Calculated properties

- a-ZnSnO3, reaction Sn-O + NH3 → Sn-NH2 + H-O of one molecule with one Sn-O bond, mean over 3 typical bonds: r2SCAN+rVV10 (remark: this method missed its lab check on reaction energies; a learned potential made the glass; the search is unsure in glasses with a metal; at some sites the attacked bond doesn't fully break; at some sites the energy may include a settling of the glass; at some sites it includes a lasting rearrangement of the glass) reaction energy (from the free gas and the empty glass, negative if favourable) 1.46 eV
- H-precovered InN(000-1), reaction In(CH3)3(g) + H* → In(CH3)2* + CH4(g) (exchange with a surface group; the molecule's C atom bonds to the surface group's H atom, and the rest of the molecule stays on the surface) at a surface N atom, H on three top atoms in four, 1.30 nm² cell: transition-state theory on r2SCAN+rVV10 (remark: not checked against measurements) log10 of the rate of crossing the barrier in s⁻¹ (from the gas at 1 Torr, per free site, 400 °C) 3.7, log10 of the rate of crossing the barrier in s⁻¹ (from the gas at 1 Torr, per free site, 550 °C) 3.2, log10 of the rate of crossing the barrier in s⁻¹ (from the gas at 1 Torr, per free site, 700 °C) 2.9, log10 of the rate constant of crossing the barrier in s⁻¹ (from the adsorbed state, 400 °C) 4.1, log10 of the rate constant of crossing the barrier in s⁻¹ (from the adsorbed state, 550 °C) 5.9, log10 of the rate constant of crossing the barrier in s⁻¹ (from the adsorbed state, 700 °C) 7.2
- the aqueous oxidation of the Ge-Si bond of Ge(OH)3-SiH3 (a cluster model of SiGe) by H2O2 with F⁻, 3 further explicit waters, etchant at 1 mol/L, its parts already together, multistep oxidation: ωB97M-V/C-PCM//B3LYP-D4 (remark: this method missed its lab check) Gibbs energy of the third intermediate relative to the separated reactants (with the bond broken and nothing in its place, 25 °C) -60.6 kJ/mol, Gibbs energy of the fourth transition state relative to the separated reactants (Si-F breaks, 25 °C) -5.0 kJ/mol, Gibbs energy of the fourth intermediate relative to the separated reactants (with the bond broken and nothing in its place, 25 °C) -28.2 kJ/mol, Gibbs energy of the fifth transition state relative to the separated reactants (Ge-O forms, O-O breaks and H transfer, 25 °C) 34.6 kJ/mol, Gibbs energy of the product complex relative to the separated reactants (25 °C) -463.5 kJ/mol
- amorphous In-Ga oxide (In:Ga = 1:5), O atom (bonded to 1 In and 2 Ga at 1.85 to 2.20 Å), defect-free, quenched sample 7: LAK on r2SCAN geometries (remark: such values missed their lab check; a learned potential made the glass) quadrupole coupling C_Q of ¹⁷O 4.32 MHz
- gas-phase dissociative electron attachment e⁻ + PMe2(OiPr) → PMe2⁻ + OiPr: CCSD(T)//ωB97X-D3(BJ) (remark: not checked against measurements) thermochemical threshold energy at 0 K 3.12 eV
- tetragonal BaTiO3, Ag substituting for Ba: r²SCAN (remark: the perfect host is probably unstable at 0 K) distance from the Ag atom to its nearest neighbour, O (charge +1) 2.01 Å, displacement of the Ag atom from the lattice site (charge +1) 1.31 Å, distance from the Ag atom to its nearest neighbour, O (charge -1) 2.62 Å, displacement of the Ag atom from the lattice site (charge -1) 0.27 Å
- amorphous GaZnO_x (Ga/Zn = 2/1), Ga atom (neighbours O at 1.78, 1.80 and 1.80 Å; nearest metal Zn at 2.99 Å; 2.55 Å from the defect) at an O vacancy (charge +2; the missing O was bonded to 3 Ga and 1 Zn; nearest metals Ga at 2.4 Å, Ga at 2.4 Å, Ga at 2.5 Å, Zn at 2.7 Å and Zn at 3.0 Å): HSE06 ΔSCF on r2SCAN geometries (remark: not checked against measurements; a learned potential made the glass; includes a lasting rearrangement of the glass; without the cell's charged background, about 0.2 eV higher per unit of positive charge) core-level Ga 2p binding-energy shift (relative to its element's mean in the defect-free film) 1.23 eV
- hydrogen-passivated Si(100)-2×1 surface with a single H on every dimer atom, F atom (in C5H6F3O2; bonded to C; one of 3 alike) of reacted trifluoroacetylacetone (enol) (turned into C5H6F3O2 (with H from the slab, on Si)), coverage 0.85 per nm²: r2SCAN ΔSCF on r2SCAN+rVV10 geometries (remark: not checked against measurements; other products may be lower) initial-state part of the F 1s shift (relative to F bonded to C in gaseous Htfac) -0.14 eV
- wurtzite GaN in P6_3mc, Sc substituting for Ga neighboring F substituting for N, in its lowest form at each charge: DD-r2SCAN (remark: not checked against measurements) relaxation volume (charge +2, Fermi level at the valence band top) 10.7 Å³, relaxation volume (charge +2, Fermi level at the conduction band bottom) 22.8 Å³, slope of the formation energy with tensile biaxial strain in the (001) plane (charge +2, Fermi level at the valence band top) -311 meV/%, slope of the formation energy with tensile strain under uniaxial stress along [100] (charge +2, Fermi level at the valence band top, minimum over orientations) -107 meV/%, slope of the formation energy with tensile strain under uniaxial stress along [100] (charge +2, Fermi level at the valence band top, maximum over orientations) -99 meV/%
- wurtzite Al0.75Sc0.25N with Mg on 2.08% of the cation sites and Si on 2.08% of the cation sites, stress-free, one quasi-random Al34Sc12SiMgN48 cell, uniform polarization reversal through the layered hexagonal structure: r2SCAN+rVV10 (remark: not checked against measurements) switching barrier 121.6 meV per formula unit, energy of the reversed state relative to the start, with the dopants left in place 8.1 meV per formula unit, spontaneous polarization (half the charge switched along c) 117.6 μC/cm²
- hydroxylated wurtzite ZnO(0001), with 5.6 bridging OH per nm², surface Zn atom (bonded to 3 O, and to O of the adsorbate; 1.2 Å below the adsorbate-free surface's top heavy atom; one of 2 alike) beside intact adsorbed H2O2, coverage 0.92 per nm²: r2SCAN ΔSCF on r2SCAN+rVV10 geometries (remark: the slab has an unscreened polarization field; the slab's own field lowers the top's lines by roughly 0.2 eV against the substrate's; at best metastable, as a reacted form is lower; a bond of the surface opens) core-level Zn 2p3/2 binding-energy shift (relative to the substrate's own line) 0.13 eV, initial-state part of the Zn 2p3/2 shift (relative to the substrate's own line) -0.18 eV
- bare (110)-oriented niobium surface, ordered monolayer of the carboxylic acid C9H18O2 (R-COOH → RCOO* + ½ H2, R = octyl), 5.21 molecules per nm², 2 per cell: optB88-vdW on rev-vdW-DF2 geometries (remark: this kind of calculation missed its lab check; such changes were mostly too negative; noisy by about 0.05 eV; a carboxylate has bent over, and binds through its carbon too) change in work function on coating -1.10 eV
- polar orthorhombic (Pca21) ZrO2 with In on 6.25% of the cation sites and compensating vacancies on 1.56% of the O sites, clamped to the polar phase's (111) plane at +2% biaxial strain, in its own lowest orientation, one quasi-random Zr30In2O63 cell: r2SCAN+rVV10 effective coordination number of In 5.9, mean bond length of In 2.185 Å, effective coordination number of Zr 6.5, mean bond length of Zr 2.151 Å, effective coordination number of O 3.3, mean bond length of O 2.153 Å
- amorphous oxide with a metal composition of In:Ga:Zn = 1:2:1, H atom (neighbours Ga at 1.54 Å (which has 3 O); nearest O at 2.73 and 2.85 Å) at interstitial H (charge -1; as H on metal; nearest metals Ga at 1.5 Å, Ga at 2.6 Å, Ga at 2.8 Å, Ga at 3.4 Å and Zn at 3.4 Å): r²SCAN (remark: such values missed their lab check, which had only other elements; a learned potential made the glass; usually not the lowest form at this charge; includes a lasting rearrangement of the glass) quadrupole coupling C_Q of ²H 0.082 MHz, field-gradient asymmetry η 0.03
- (01-12) InF3, reaction In(OH)2* + F* → In vacancy + InF(OH)2(g) at a top In atom (originally bonded to 6 F), 1.17 nm² cell: ωB97M-V//r2SCAN+rVV10 (remark: not checked against measurements) desorption energy of the etch product 5.19 eV
- SiO2 on 4H-SiC(0001) and (000-1), Si dangling bond (backed by three C) with N in place of the Si (charge 0; 1.1 Å into the 4H-SiC from the interface at the Si face (0001) of 4H-SiC; nearest its centre are N at 0.0 Å, C at 1.6 Å and C at 1.6 Å) in a stack: PBEsol on HSE06 geometries (remark: atoms' shifts narrowly missed their lab check; one small model of the interface) initial-state C 1s binding-energy shift caused by the defect (one atom 1.6 Å from the defect's centre, the 3rd highest in value of 3 sorts there) 1.28 eV, initial-state C 1s binding-energy shift caused by the defect (one atom 1.6 Å from the defect's centre, the 2nd highest in value of 3 sorts there) 1.40 eV, initial-state C 1s binding-energy shift caused by the defect (one atom 1.6 Å from the defect's centre, the highest in value of 3 sorts there) 1.52 eV, initial-state Si 2p binding-energy shift caused by the defect (one atom 2.8 Å from the defect's centre, the lower in value of 2 sorts there) -0.16 eV, initial-state Si 2p binding-energy shift caused by the defect (mean over 2 atoms 2.8 Å from the defect's centre, the higher in value of 2 sorts there) -0.07 eV, initial-state Si 2p binding-energy shift caused by the defect (one atom 2.9 Å from the defect's centre) 0.01 eV
- hydrolytic cleavage of the aluminum–nitrogen bond of the AlN model compound AlCl2(H2O)-NHAl(OH)2(H2O) by H3O⁺ in aqueous acid, 3 further explicit waters, etchant at 1 mol/L, hydrolysis: ωB97M-V/SMD//B3LYP-D4 (remark: this method missed its lab check; the change with temperature is unreliable; the metal has fewer neighbors than in many solids, so may react far more easily than its film; the metal may hold too few waters; ωB97M-V's barriers on metals are below measured ones; forms with a further bridge, which can be much lower, were left out) Gibbs energy barrier at 80 °C (largest rise from the reactants or any minimum reached first) 39.5 kJ/mol, log10 of the Eyring rate per bond in s⁻¹ (80 °C, 1 mol/L of etchant) 7.0, Gibbs energy barrier at 160 °C (largest rise from the reactants or any minimum reached first) 48.6 kJ/mol, log10 of the Eyring rate per bond in s⁻¹ (160 °C, 1 mol/L of etchant) 7.1
- Rh(CH2CHCH2)3* on CO-precovered Rh(111), 7.6 CO nm⁻², 1.57 nm² cell: r2SCAN+rVV10//rev-vdW-DF2 (remark: the same calculation in rev-vdW-DF2 missed its lab check on clean surfaces; an adsorbed state may be short-lived; the slab's lower magnetic state isn't used) adsorption energy (negative if bound) -2.48 eV
- amorphous oxide with a metal composition of In:Ga:Zn = 3:1:1, O atom (of a hydroxyl; neighbours In at 2.10 Å (which has 5 O), Zn at 2.24 Å (4 O), In at 2.28 Å (6 O); H at 0.975 Å; 0.97 Å from the defect) at interstitial H (charge -1; as a hydroxyl; nearest metals Ga at 2.5 Å, In at 2.6 Å, In at 2.7 Å, Zn at 2.8 Å and In at 2.8 Å): HSE06 ΔSCF on r2SCAN geometries (remark: a learned potential made the glass; it may ionize in a larger cell; metals trap two of the electrons, and in HSE06 such forms are almost never as stable as charge +1; without the cell's charged background, about 0.2 eV higher per unit of positive charge) core-level O 1s binding-energy shift (relative to its element's mean in the defect-free film) 0.91 eV
- amorphous oxide with a metal composition of In:Ga:Zn = 2:1:3, O atom (neighbours Zn at 1.88 Å (which has 4 O), Zn at 1.91 Å (4 O), Zn at 1.93 Å (4 O); 2.98 Å from the defect) at an O vacancy (charge 0; the missing O was bonded to 2 In, 1 Ga and 1 Zn; nearest metals In at 2.3 Å, In at 2.4 Å, Zn at 2.5 Å, Ga at 3.0 Å and Zn at 3.2 Å), 1 eV broadening, energy scale calibrated to ZnO's measured peak: LAK with a full core hole on r2SCAN geometries (remark: such values missed their lab check; a learned potential made the glass) onset of the O K-edge absorption (where the cross-section reaches 0.25 Mb) 531.52 eV, centroid of the O K-edge absorption (over 528 to 548 eV) 538.42 eV, peak energy of the O K-edge absorption (1st of 2 peaks) 534.5 eV, peak energy of the O K-edge absorption (2nd of 2 peaks) 542.9 eV
- baddeleyite-type HfO2, Zr substituting for Hf neighboring F substituting for O, charge 0, spin 1/2, on the O site with 3 Hf at a mean 2.08 Å, about C1 symmetry, nucleus: O with 3 Hf at 2.12 to 2.25 Å and 1 Zr at 2.24 Å, 2.24 Å from the atom with the most spin: HSE06 principal ¹⁷O hyperfine value (smallest in size) 5.82 MHz, principal ¹⁷O hyperfine value (middle in size) 8.27 MHz, principal ¹⁷O hyperfine value (largest in size) -11.3 MHz, core-polarization part of the isotropic ¹⁷O hyperfine coupling 2.93 MHz
- β-Ga2O3 (C2/m) with As on 4.17% of the Ga sites (1.6×10²¹ cm⁻³), periodic array of neutral dopants, site beside 6 O, at the undoped r2SCAN lattice, site symmetry m, no spin-orbit coupling: HSE06 on r2SCAN geometries (remark: not checked against measurements) calculated band gap of the undoped host 4.149 eV
- amorphous oxide with a metal composition of In:Ga:Zn = 3:2:1, O atom (neighbours Ga at 1.88 Å (which has 4 O), Zn at 2.07 Å (4 O), In at 2.10 Å (4 O), Zn at 2.49 Å (5 O); 2.48 Å from the defect) at an O vacancy (charge +2; the missing O was bonded to 1 In, 1 Ga and 2 Zn; nearest metals In at 2.2 Å, Zn at 2.3 Å, Ga at 2.5 Å, Zn at 2.6 Å and In at 3.6 Å), 1 eV broadening, energy scale calibrated to ZnO's measured peak: r2SCAN with a full core hole (remark: such values missed their lab check; a learned potential made the glass; includes a lasting rearrangement of the glass) onset of the O K-edge absorption (where the cross-section reaches 0.25 Mb) 532.16 eV, centroid of the O K-edge absorption (over 528 to 548 eV) 538.11 eV, peak energy of the O K-edge absorption (1st of 2 peaks) 533.9 eV, peak energy of the O K-edge absorption (2nd of 2 peaks) 537.4 eV
- baddeleyite (ZrO2), O vacancy neighboring Cl substituting for O, charge 0, spin 1/2, on the O site with 3 Zr at a mean 2.09 Å and the O site with 3 Zr at a mean 2.09 Å, about C1 symmetry, nucleus: Zr with 6 O at 2.03 to 2.32 Å and 1 Cl at 2.47 Å, 4.59 Å from the atom with the most spin: HSE06 (remark: hardly checked against measurements for such a metal; much of the isotropic part may be the PAW potential's error; the isotropic part is numerically unsure by about 3 MHz; the orbital term is left out, and may be large; the isotropic part lacks core polarization) principal ⁹¹Zr hyperfine value (smallest in size) -4.86 MHz, principal ⁹¹Zr hyperfine value (middle in size) -5.12 MHz, principal ⁹¹Zr hyperfine value (largest in size) -7.05 MHz